Computed values

| formula | theory | result |
|---|---|---|
| GaAs grown in a hydrogen ambient (10^−1 bar, 720 °C, anion share 0.9) with Mg at a doping level of 10^18.3 cm⁻³ and given a post-growth anneal at 550 °C | Our DFT code (r2SCAN) | log10 of the p-type carrier density in 1/cm³ 18.30; acceptor transition level relative to the VBM 0.0208 eV; compensating charge density (log10 of the value in cm⁻³) 14.89; supersaturation (μ − μ_sat) -0.480 eV |
| SnS, doped with 10^19.5 cm⁻³ Na, grown at 650 °C with anion share 1 | VASP (PBEsol with hybrid band edges) | log10 of the p-type carrier density in 1/cm³ 19.83; acceptor transition level relative to the VBM 0.00140 eV; compensating charge density (log10 of the value in cm⁻³) 14.48; supersaturation (μ − μ_sat) -0.363 eV |
| 10^19 cm⁻³ Be-doped GaAs from growth at 600 °C and anion share 0.5 | VASP (PBEsol with hybrid band edges) | log10 of the p-type carrier density in 1/cm³ 19.00; log₁₀ of the solubility C_sol in cm⁻³ 19.55; supersaturation (μ − μ_sat) -0.196 eV |
| 10^19.95 cm⁻³ Tl-doped SnSe from growth at 700 °C and anion share 1 | VASP (PBEsol with hybrid band edges) | log10 of the p-type carrier density in 1/cm³ 20.01; acceptor transition level relative to the VBM 0.00128 eV; compensating charge density (log10 of the value in cm⁻³) 16.35; supersaturation (μ − μ_sat) -0.383 eV |
| 10^18.5 cm⁻³ Ag-doped SnSe from growth at 360 °C and anion share 1 | VASP (PBEsol with hybrid band edges) | log10 of the p-type carrier density in 1/cm³ 18.48; compensating charge density (log10 of the value in cm⁻³) 14.94; log₁₀ of the solubility C_sol in cm⁻³ 18.64; supersaturation (μ − μ_sat) -0.0261 eV |
| 10^19.6 cm⁻³ Nb-doped WS2 from growth at 1050 °C and anion share 0.6 | HSE06 defect energies in mass action | log10 of the p-type carrier density in 1/cm³ 18.48; supersaturation (μ − μ_sat) -0.654 eV |
| 10^18.95 cm⁻³ Mg-doped GaSb from growth at 600 °C and anion share 0.5 | HSE (33% exact exchange) defect energies in mass action | log10 of the p-type carrier density in 1/cm³ 18.95; compensating charge density (log10 of the value in cm⁻³) 13.29; supersaturation (μ − μ_sat) -0.145 eV |
| Si, doped with 10^19.3 cm⁻³ Ga, grown at 950 °C | VASP (PBEsol with hybrid band edges) | log10 of the p-type carrier density in 1/cm³ 19.30; log₁₀ of the solubility C_sol in cm⁻³ 19.59; supersaturation (μ − μ_sat) -0.134 eV |